First-principles data

Crystal; Case; Functional; Remark; Result
P21/c HfO₂ with 3.12% of the cations replaced by Sr and 6.25% by Ta; fully relaxed, single Hf₂₉Ta₂SrO₆₄ SQS; r2SCAN; -; "mean static k value at fixed strain 18.5; ε_min^S (static, smallest principal value) 15.0; ε_2^S (static, ε_1^S ≤ ε_2^S ≤ ε_3^S, principal values) 19.3; highest principal component of the static clamped-strain permittivity 21.1"
8-formula-unit PbTiO₃ perovskite supercell with 4 Zr substituted for Ti; one SQS realization, stress-free, space group Cc, pseudocubic lattice axes a ≤ b ≤ c, monodomain at 0 K, mechanically clamped; LDA; "the same calculation in r2SCAN+rVV10 missed its lab check; the cell is polar, so this may be a frozen ferroelectric's response"; "isotropic average of the static dielectric tensor 97.2; static k-value in the a direction 124; total (electronic + ionic) dielectric constant along b 83.9; static ε_r along c 83.9"
polar orthorhombic HfO₂ (space group 29) with cation-site Ba at 6.25% and compensating O vacancies on 3.12% of the O sublattice; (111)-oriented film at -2% biaxial strain, single Hf₃₀Ba₂O₆₂ special quasirandom structure; r2SCAN; not checked against measurements; "mean static k value at fixed strain 21.9; ε_zz^S (static, z along the film normal) 25.2; mean optical dielectric constant 4.66; static dielectric tensor component ε_11 at fixed strain, with 1 along the long axis a 19.8; ε_b at fixed strain (static) 21.2; static dielectric constant along the polar c axis at fixed strain 24.8"
rutile TiO₂ codoped with 1 Gd_Ti and 1 Ta_Ti per 16 f.u.; stress-free monoclinic cell (Cm), most stable ordering examined, axes of the rutile prototype with a ≤ b, constant-strain values for one domain at 0 K; r2SCAN+rVV10 with PBEsol's Born charges and ε∞; "this method missed its lab check; the rutile cell can't hold a distortion that may lower it; a very soft mode makes the permittivity uncertain along one axis; functionals disagree on how polar it is; the cell is polar, so this may be a frozen ferroelectric's response; undoped rutile TiO2 comes out much too soft"; "isotropic average of the static dielectric tensor 282; static k-value in the a direction 279; total (electronic + ionic) dielectric constant along b 279; static ε_r along c 288"
P21/c HfO₂ with 3.12% of the cations replaced by Sc and 3.12% by V; fully relaxed, single Hf₃₀ScVO₆₄ SQS; r2SCAN+rVV10; -; "mean static k value at fixed strain 18.9; ε_min^S (static, smallest principal value) 14.8; ε_2^S (static, ε_1^S ≤ ε_2^S ≤ ε_3^S, principal values) 20.1; highest principal component of the static clamped-strain permittivity 21.9"
perovskite CaTiO3 with 1 Zn for Ca in 8 formula units; stress-free, space group Pm, pseudocubic axes a ≤ b ≤ c, single domain at 0 K and fixed strain; r2SCAN+rVV10 with PBEsol's Born charges and ε∞; "this method missed its lab check; the perovskite cell's tilts and polarity may come from its cation order; the cell is polar, so this may be a frozen ferroelectric's response; r2SCAN+rVV10 overestimates undoped CaTiO3's permittivity"; "isotropic average of the static dielectric tensor 85.9; static k-value in the a direction 115; total (electronic + ionic) dielectric constant along b 104; static ε_r along c 38.8"
t-phase Hf₀.₅Zr₀.₅O₂ (P42/nmc) anion-doped with S on 1.56% of the anion sublattice; fully relaxed, single Hf₁₆Zr₁₆O₆₃S SQS; HSE06; "the same calculation in r2SCAN+rVV10 missed its lab check; the tetragonal cell is distorted, and is tetragonal only on average; linear only in small fields; functionals disagree widely"; "mean static k value at fixed strain 30.1; ε_min^S (static, smallest principal value) 17.3; ε_2^S (static, ε_1^S ≤ ε_2^S ≤ ε_3^S, principal values) 31.8; highest principal component of the static clamped-strain permittivity 41.3"
polar orthorhombic (Pca21) HfO2 with Sc on 6.25% of the cation sites and H on 3.12% of the anion sites; stress-free, one quasi-random Hf30Sc2O62H2 cell; PBEsol; -; "mean static k value at fixed strain 21.9; static dielectric tensor component ε_11 at fixed strain, with 1 along the long axis a 19.5; ε_b at fixed strain (static) 23.6; static dielectric constant along the polar c axis at fixed strain 22.5"